Calculations on U2Fe3Si5 (Ibam) with r²SCAN yield a states at Fermi level with spin-orbit coupling of 0.66 per eV per atom.